crystal; space group; theory; mean atomic volume [A^3/atom]
Sb2Te5O16F8; P-1; HSE06+D3; 12